{"formula": "ordered MoReS₂.₅Te₁.₅", "sg": "Pm", "case": "point defect Cl(S) (site 4 of 5), 1 in 10", "xc": "r²SCAN+rVV10", "substitution energy [eV]": 0.71}
{"formula": "La6NbO12", "sg": "R-3", "case": "Ca substituting for La, 1 in 12", "xc": "r2SCAN", "substitution energy [eV]": 4.05}
{"formula": "Ca₂Mg₃Y", "sg": "P4/mmm", "case": "point defect Cd(Mg) (14-fold site), 1 in 12", "xc": "vdW-DF-cx", "remark": "doubtful: it includes the strain energy of another functional's geometry", "substitution energy [eV]": -0.58}
{"formula": "As₃Ga₄In₂Sb₃", "sg": "P31m", "case": "point defect Pb(In), 1 in 6", "xc": "PBEsol+D3(BJ)", "remark": "doubtful: it includes the strain energy of another functional's geometry", "substitution energy [eV]": 1.08}
{"formula": "CN₂Nb₃", "sg": "P2₁", "case": "point defect H(N) (site 1 of 2), 1 in 8", "xc": "r²SCAN+SOC", "substitution energy [eV]": 2.60}
{"formula": "Al₂Cu₄TiZn", "sg": "P4/mmm", "case": "point defect Au(Zn), 1 in 4", "xc": "PBEsol", "substitution energy [eV]": 0.10}
{"formula": "CaCo₂NSi₂", "sg": "I4/mmm", "case": "point defect B(N), 1 in 5", "xc": "LDA", "remark": "doubtful: it includes the strain energy of another functional's geometry", "substitution energy [eV]": 3.85}
{"formula": "Cu₂SSiTe₃Zn", "sg": "Cm", "case": "point defect Cd(Zn), 1 in 4", "xc": "PBEsol", "substitution energy [eV]": 0.10}
{"formula": "CaCuBi", "sg": "P63mc", "case": "Te substituting for Bi, 1 in 8", "xc": "r2SCAN", "remark": "doubtful: it relaxed to a cell whose proportions differ from the given one's by over 8%", "substitution energy [eV]": -0.29}
{"formula": "AlPt₃", "sg": "P4/mbm", "case": "point defect Na(Al), 1 in 8", "xc": "BLYP", "remark": "doubtful: it includes the strain energy of another functional's geometry", "substitution energy [eV]": 2.95}
{"formula": "Co₇Ir", "sg": "Fm3̄m", "case": "point defect Ni(Co) (next to 12 Co), 1 in 28", "xc": "SevenNet-0 (machine-learned potential)", "substitution energy [eV]": -0.12}
{"formula": "Nb2TiC3", "sg": "C2/m", "case": "N substituting for C (site 1 of 2), 1 in 18", "xc": "r2SCAN", "substitution energy [eV]": -1.38}